Calculated properties

According to r2SCAN, MoN2 (P63/mmc, hexagonal) has a volume per atom of 9.5 A^3/atom. At the r2SCAN level, C2PtS2Sr5 (Cmcm, orthorhombic) shows a volume per atom of 27.6 A^3/atom. At the r2SCAN+rVV10 level, BiIrO6Sc (P21/c, monoclinic) shows a volume per atom of 12.6 A^3/atom. According to r2SCAN+U, Ni3O5Ti (C2/m, monoclinic) has a volume per atom of 10.1 A^3/atom. At the r2SCAN level, Al2CMn2Y (P4/mmm, tetragonal) (no spin) shows a volume per atom of 13.9 A^3/atom. According to OFR2, Mn3V (Immm, orthorhombic) has a volume per atom of 11.1 A^3/atom. According to r2SCAN, B2Cu3Si3 (P1, triclinic) (no spin) has a volume per atom of 12.8 A^3/atom. According to r2SCAN+U, AlB2MoO6 (R32, rhombohedral) has a volume per atom of 9.0 A^3/atom. According to r2SCAN, GeMgN5Sc3 (Pm, monoclinic) has a volume per atom of 11.8 A^3/atom. At the r2SCAN+rVV10 level, GaMoTe2 (Pnnm) shows a volume per atom of 26.1 A^3/atom. At the r2SCAN level, Ga3Al2N5 (Cmc21) shows a volume per atom of 11.0 A^3/atom. According to r2SCAN, InGeSi (Cmcm) has a volume per atom of 23.1 A^3/atom. According to r2SCAN, Cu3Au-type GeMn3 has a volume per atom of 13.8 A^3/atom. According to r2SCAN+U, F4FeLi2 (C2/m, monoclinic) has a volume per atom of 10.7 A^3/atom. At the r2SCAN+U level, CaCu5O6 (P42/mmc, tetragonal) shows a volume per atom of 10.9 A^3/atom. According to r2SCAN, Co3O7Pd2 (P3, trigonal) has a volume per atom of 9.7 A^3/atom. At the r2SCAN+rVV10 level, F2NRu (Pmma, orthorhombic) shows a volume per atom of 14.4 A^3/atom. At the r2SCAN level, AlMn3 (P63/mmc, hexagonal) shows a volume per atom of 14.5 A^3/atom. According to r2SCAN, NaSrNbVO6 (P21) has a volume per atom of 11.8 A^3/atom. According to r2SCAN, MgN6NiTi4 (P21/m, monoclinic) has a volume per atom of 10.2 A^3/atom. At the r2SCAN level, NbO6SrW (P4/mmm, tetragonal) shows a volume per atom of 13.4 A^3/atom. At the r2SCAN level, CNReW (P63/mmc, hexagonal) shows a volume per atom of 10.5 A^3/atom. According to r2SCAN+U, O4TcTi (P21212, orthorhombic) has a volume per atom of 10.6 A^3/atom. At the r2SCAN level, Mn4Zn3Ga (Im-3m) shows a volume per atom of 14.3 A^3/atom.